Q: What does r2SCAN meta-GGA give for the (30-31) surface plane of DyZn5 (space group P6/mmm)?
A: The surface energy is 1.35 J/m².

Task: estimate the r2SCAN meta-GGA result for HoScOs (space group P-62m) (remark: 4f moments left out).
Answer: magnetic moment 0.00 μB per atom

Q: What does r2SCAN meta-GGA give for Y2Cu2Hg (space group Cmmm)?
A: The volume is 20.9 Å³ per atom.

Task: estimate the r2SCAN meta-GGA result for ordered Hf0.75Zr0.25N (space group Pm-3m).
Answer: magnetic moment 0.00 μB per atom